Computed values

Formula & Space group & Case & Method & Remark & Result \\
\hline
La4Ge3 & I-43d & - & r2SCAN+rVV10 & - & average vacancy-set energy 2.56 eV \\
K3Sr16Sm5SbAsS22 & Cm & - & r2SCAN+rVV10 & - & volumetric mass density 4.03 g cm⁻³; ΔE vs. competing phases 30 meV/atom \\
O$_3$TiV & R-3, #148 & (10-14) slab & r²SCAN & - & surface energy 1.45 J m-2 \\
O$_{15}$Ti$_8$ & Cmm2, #35 & - & r²SCAN & - & total magnetic moment per atom 0.00 μB per atom \\
La2Hf3O9 & C2/c & - & r²SCAN & - & atomic volume 14.4 Å^3/atom \\
LaNa$_3$O$_3$ & R-3, #148 & - & r2SCAN+rVV10 & - & formation enthalpy -2.21 eV/atom \\
LiN$_3$Si$_2$ & Cmc2$_1$, #36 & - & r²SCAN & - & volumetric mass density 3.00 g cm⁻³; ΔE vs. competing phases -108 meV/atom; cohesive energy per atom 5.54 eV/atom \\
Ni$_{13}$Pt$_{11}$ & I4/mmm, #139 & - & r²SCAN & - & total magnetic moment per atom 0.66 μB per atom \\
B$_8$CdO$_{14}$Sr & Pm, #6 & - & r²SCAN & - & formation enthalpy -2.60 eV/atom \\
Se$_4$SrTm$_2$ & Pnma, #62 & - & HSE & 4f levels left out & calculated min. direct gap 2.18 eV; calculated electronic band gap E$_g$ with SOC included 2.09 eV \\
MnCo2Pt3 & Cmmm & - & r²SCAN & - & total magnetic moment per atom 0.00 μB per atom \\
CoO$_9$V$_3$ & C2/c, #15 & - & HSE & - & calculated min. direct gap 3.16 eV \\
Ga$_3$LuS$_7$Sr & P31c, #159 & - & HSE & - & calculated min. direct gap 3.37 eV \\
CaLaO$_6$SrTa & P2$_1$, #4 & (100) slab & r²SCAN & - & ionization potential (IP) 5.64 eV \\
GeNi$_4$Sc & Cccm, #66 & - & r²SCAN & - & calculated bandgap energy 0.00 eV \\
β-O$_3$Te & - & - & DD-r2SCANH with spin-orbit coupling & - & DD-r2SCANH minimum direct gap minus fundamental gap 0.00 eV \\
Hf$_2$S$_3$ & C2/m, #12 & - & r²SCAN & - & total magnetic moment per atom 0.00 μB per atom \\
monoclinic CoGe & C2/m & (110) surface, no spin & RPBE & - & work function 4.57 eV \\
BeCO$_3$ & I4$_1$/acd, #142 & - & G0W0@r2SCAN & - & calculated G₀W₀ quasiparticle band gap 10.12 eV \\
AsB$_3$P$_2$ & Cc, #9 & H$_{i}$ defect & the study of a defect (r2SCAN, against HSE06's band edges) & - & defect formation energy (DFE) with E$_F$ at the center of the band gap, under defect-favoring growth conditions 3.07 eV \\
Cu$_3$K$_3$S$_7$W$_2$ & P2$_1$, #4 & - & r²SCAN & - & atomic volume 25.8 Å^3/atom \\
BaO$_6$Sb$_2$ & P-31m, #162 & start: r²SCAN & GW (G0W0@r2SCAN) & - & calculated bandgap energy 5.64 eV \\
BiCo$_3$Ni$_{12}$ & P4/mmm, #123 & - & r²SCAN & - & total magnetic moment per atom 0.86 μB per atom \\
O$_4$SSe$_3$Zr$_4$ & R3, #146 & - & r²SCAN & - & rigidity modulus 55 GPa; E-modulus 146 GPa \\